We ran r2SCAN on Au7Sn3 in C2/m, #12 and found that its plasma frequency is 5.76 eV, its rms Fermi velocity is 8.60 ×10⁵ m/s, its resistivity times mean free path is 13.5 ×10⁻¹⁶ Ω m², its lowest plasma frequency is 5.34 eV, its highest plasma frequency is 5.97 eV and its resistivity times mean free path along best axis is 12.4 ×10⁻¹⁶ Ω m². We ran r2SCAN on Ni4RhPt5 in P4/mmm, #123 and found that its resistivity times mean free path along worst axis is 9.29 ×10⁻¹⁶ Ω m² and its spin polarisation of current is 21 %. We ran r2SCAN on Ta6Cu8Be15 in Fm-3m, #225 and found that its wavelength (dip in reflectance) is 470 nm and its reflectance (dip in reflectance) is 49 %. We ran r2SCAN+rVV10 shifted to the HSE06 gap on CsK2Ag3Bi2 in R-3m and found that its calculated onset above band gap is 0.09 eV, its onset of direct absorption at 10 per μm is 2.00 eV, its direct absorption at 589 nm is 21 per μm and its efficiency of an ideal solar cell 0.5 μm thick by direct absorption is 29.2 %. We ran r2SCAN on Mg2AuGe in P4/mmm, #123 and found that its plasma frequency is 9.16 eV, its rms Fermi velocity is 13.8 ×10⁵ m/s, its resistivity times mean free path is 8.44 ×10⁻¹⁶ Ω m², its lowest plasma frequency is 8.09 eV, its highest plasma frequency is 9.65 eV and its resistivity times mean free path along best axis is 7.74 ×10⁻¹⁶ Ω m². When NaHgAs in Fddd, #70 is calculated with r2SCAN+rVV10, the distance to the next valence band is 0.00 eV. We ran r2SCAN on LaYNi in P2_1/m, #11 and found that its bulk modulus is 38 GPa. When La2SbP in P4/mmm is calculated with r2SCAN+rVV10, the formation energy is -1.58 eV/atom.